According to HSE06 hybrid DFT, Zr2AgGa (space group No. 225) has a theoretical band gap of 0.00 eV.

At the HSE06 hybrid DFT level, Cs2SeCl4Br2 (space group No. 139) ((001) biaxial strain, ε = +3%) shows a theoretical band gap of 2.90 eV.

At the HSE06 hybrid DFT level, Na2LiSbS4 (space group No. 111) shows a theoretical band gap of 3.96 eV.

According to HISS, PdTaNbS4Se2 (space group No. 8) has a theoretical band gap of 0.00 eV.

At the SG4 level, 33R-carborundum ((0001) biaxial strain, ε = +1.5%) shows a theoretical band gap of 1.72 eV. Experiment gives unstrained SiC (33R, R3m) a band gap of 3.0 eV.

According to HISS, CaAgCuSi2 (space group No. 119) (pressurized to 1.5 GPa) has a theoretical band gap of 0.00 eV.

At the r2SCAN+D3(BJ) level, CaMgIn2 (space group Fm-3m) shows a theoretical band gap of 0.00 eV.

According to r2SCAN meta-GGA, La2AgCu (space group No. 38) has a theoretical band gap of 0.00 eV.

According to DFT (PBEsol), HfCoGe (space group No. 129) has a theoretical band gap of 0.00 eV.

According to HSEsol, Cu4Zn2Sn2Se7S (space group No. 1) (pressurized to 4.5 GPa) has a theoretical band gap of 0.81 eV.

According to DD-RSH-CAM, Cd2Zn4SeS5 (space group No. 1) (uniaxial ε_[001] = +3%, ε_⊥ = 0) has a theoretical band gap of 3.06 eV.

According to DFT-LDA, ordered AuMg0.5Zn0.5 (space group No. 123) (using the Au2AgZn cell parameters) (remark: doubtful: it relaxed to a cell whose proportions differ from the given one's by over 8%) has a theoretical band gap of 0.00 eV.